Computed values

Cd2Y in P6/mmm by r²SCAN → imaginary dielectric function ε2 (interband only) at 3 eV 11, imaginary dielectric function ε2 (interband only) at 5 eV 8.9
In2CuSc6 in P-62m by r²SCAN → mean atomic volume 22.5 Å3/atom
Ca4AsS2Br in I4/mmm by r²SCAN + spin-orbit coupling → valence-band spin-splitting energy 0.00 meV, valence-band spin-splitting constant 0.00 eV Å, spin splitting of the conduction band 0.00 meV, linear spin-splitting coefficient of the conduction band 0.00 eV Å
ZrF4 in P-1 by r²SCAN → electron DOS effective mass 1.9 m0, NC (300 K) 6.8e+19 cm⁻³, energy of the next conduction band above the lowest one 0.57 eV, hole effective mass mp* 3.4 m0, valence band DOS mass 9.3 m0, valence band effective density of states Nv at 300 K 7.1e+20 cm⁻³
UAu2Tl2Te4 in C2/m by r²SCAN+rVV10 → mean Bader charge on thallium atoms 0.50 e, mean Bader charge on gold atoms -0.29 e, mean Bader charge on uranium atoms 1.73 e, mean Bader charge on tellurium atoms -0.54 e
Ag2AsS2 in Pc by r²SCAN + spin-orbit coupling → valence-band spin-splitting energy 0.00 meV, spin splitting of the conduction band 0.00 meV
NiMg3Sc4 in P4/mmm by r²SCAN → Re(ε) at 633 nm -4.8, ε2 at 633 nm 12
AuCu2Pt5 in Pbam by r²SCAN → theoretical E_gap with SO coupling 0.00 eV
Sc4ZrIr5 in P4/mmm by r²SCAN → width of the hyperbolic frequency range 0.00 eV, interband ε2 averaged over 800–2500 nm 41
Au4Ag2CaGe in R-3m by r²SCAN → per-atom electron population of the occupied Ge(4p) states 3.0, occupied Ge 4p band center relative to the Fermi level -4.17 eV
Na8VP4 in Fd-3m by r²SCAN → Bader volume averaged over Na sites 10.9 Å3, Bader volume averaged over V sites 11.6 Å3, Bader volume averaged over P sites 48.7 Å3
Al2PdIr2CrTi2 in P-4m2 by r²SCAN → Re(ε) at 633 nm 10, ε2 at 633 nm 21